Calculated properties

GaN [P6<sub>3</sub>mc], O_i at a pure-edge threading dislocation with b = 1/3⟨11-20⟩, Burgers vector 1/3⟨11-20⟩, line along [0001], glide plane (1-100), core structure: 5/7 ring, one defect per 10.4 Å of line by DFT-r2SCAN (remark: this method missed its lab check in Si) => E<sub>b</sub> to the dislocation (q = 0, E<sub>b</sub> > 0 attractive) 4.20 eV
Si(100)-(2×1):I with one I per dimer atom, etch step (*Si)2(*SiI)SiI + HF(g) → (*Si)2(*SiI)SiF + HI(g) (HF replacing I), 1.18 nm² cell by transition-state theory on HSE06-D3(BJ)//r2SCAN+rVV10 with a CCSD(T) cluster correction (remark: r2SCAN+rVV10 missed its lab check on barriers; includes the strain of a crowded layer) => log₁₀ of the barrier-crossing rate (s⁻¹ per free site) from the gas phase at 25 °C and 1 Torr -18.5, log₁₀ of the barrier-crossing rate (s⁻¹ per free site) from the gas phase at 250 °C and 1 Torr -9.4, log₁₀ of the barrier-crossing rate (s⁻¹ per free site) from the gas phase at 600 °C and 1 Torr -4.4, log10 k (k in s⁻¹, reaction from the adsorbed state, 25 °C) -12.5, log10 k (k in s⁻¹, reaction from the adsorbed state, 250 °C) -2.3
amorphous Ga-Zn oxide (Ga:Zn = 2:1), O atom (bonded to 3 Ga; 2.45 Å from the defect) at an O vacancy holding one H (charge -1; as H on metal; the missing O was bonded to 2 Ga and 2 Zn; nearest metals Ga at 1.6 Å, Ga at 2.1 Å, Zn at 2.4 Å, Zn at 3.3 Å and Zn at 3.4 Å) by DFT-r2SCAN (remark: such values missed their lab check; a learned potential made the glass; metals trap two of the electrons; includes a lasting rearrangement of the glass) => ¹⁷O QCC (C_Q) 5.07 MHz, asymmetry η<sub>Q</sub> of the quadrupole coupling tensor 0.39
AlH2(dmap) adsorbed on Al/Cu-terminated θ-CuAl2(101), dmap: 1-dimethylamino-2-propoxide by rev-vdW-DF2 (remark: a bond is so stretched that an adsorbate may be little more than its pieces) => Al–O bond length in the adsorbate 1.87 angstrom, C–O bond length in the adsorbate 1.45 angstrom, Al–N bond length in the adsorbate 2.08 angstrom, largest C-N bond length inside the adsorbate 1.49 angstrom, Al–H bond length in the adsorbate 1.60 angstrom
Mo(110) with one threefold-site O atom per two top-layer Mo atoms (2×1 periodicity), O atom (bonded to C and Si, and to Mo of the surface; one of 2 alike) of intact adsorbed Si(OEt)4, coverage 0.89 per nm² by r2SCAN on r2SCAN+rVV10 geometries (remark: at best metastable, as a reacted form is lower) => initial-state Bader charge of O (no core hole) -1.37 e, q<sub>Bader</sub>(O) with the core hole (hole charge included) -0.82 e, Bader electron gain ΔN of the adsorbate in response to core ionization (overestimates the transferred charge) 0.31, range (max − min) of O 1s shifts over like atoms in the initial-state approximation 0.05 eV
Si-H bond cleavage in SiH(SiH<sub>3</sub>)<sub>2</sub>-H (Si cluster model) by aqueous F⁻, no further explicit waters, etchant at 1 mol/L, associative path by ωB97M-V/C-PCM//B3LYP-D4 (remark: this method missed its lab check; with so few waters the separated reactants lie too high, so the etchant seems too reactive) => Gibbs free energy change for forming the intermediate adduct from the separated reactants at 25 °C -28.7 kJ mol⁻¹, Gibbs free energy of the product complex relative to the separated reactants at 25 °C 60.3 kJ mol⁻¹
bare Cu2O(111), reaction CuCl(CO)* + CO(g) → CuCl(CO)2* at a top Cu atom (originally bonded to 1 O), 1.24 nm² cell by HSE06-D3(BJ)//r2SCAN+rVV10 (remark: not checked against measurements; a state may be metastable; its electronic state is in doubt) => ΔE of ligand uptake -0.78 eV
C [Fd-3m], interstitial C next to interstitial C, charge -1, C1 symmetry by RPBE at r2SCAN's lattice => minimum C-C bond distance at the defect site 1.289 angstrom, 2nd-shortest C-C bond length at the defect 1.359 angstrom
amorphous In-Zn oxide (In:Zn = 1:5), Zn atom (bonded to 4 O; 3.73 Å from the defect) at an O vacancy (charge +2; the missing O was bonded to 4 Zn; nearest metals Zn at 2.1 Å, Zn at 2.4 Å, Zn at 2.5 Å, Zn at 3.1 Å and Zn at 3.2 Å) by DFT-r2SCAN (remark: not checked against measurements; a learned potential made the glass; includes a lasting rearrangement of the glass; without the cell's charged background, about 0.2 eV higher per unit of positive charge; with the core hole its sign may differ) => initial-state ΔBE(Zn 1s) vs. the Zn mean in the defect-free film 0.13 eV, initial-state Zn 1s core-level shift (CLS) from the same atom's binding energy in the pristine structure 0.12 eV
monoclinic HfO2 [P21/c], interstitial W, net spin 0 μB at charge 0 and 1 μB at charge -1 by HISS (remark: the spin is unsure; a lower electronic state was found; such values missed their lab check) => vertical photoionization energy for electron emission from charge state -1 1.87 eV
bare (-111) surface of monoclinic ZrO<sub>2</sub>, Cl atom (in Cl3Ti; bonded to Ti, and to Zr of the surface) of the adsorbed product of the step TiCl3* → TiCl2* + Cl* (earlier: TiCl4 dissociates at its bond to Cl), coverage 0.75 per nm² by HSE06 ΔSCF on r2SCAN+rVV10 geometries (remark: not checked against measurements; the product may have lower forms) => Cl 2p3/2 BE shift (reference: Cl attached to Ti in TiCl<sub>4</sub> vapor) -1.63 eV
P substituting for Al at the coincidence interface of Al-terminated θ-CuAl2(001) with Ti(0001), one solute atom per 1.08 nm², matched at 3:15 surface cells, rotated by 15°, Ti strained by 0.1% and -3.6% by DFT-PBEsol (remark: not checked against measurements; an idealized interface, with no sites tried inside the Ti; the partner has distorted; may depend strongly on the coverage; the interface was relaxed in a higher electronic state; the solute relaxes over 1 Å off that site) => solute segregation energy to the energetically preferred site from a substitutional site in bulk CuAl<sub>2</sub> (negative if bound) -1.38 eV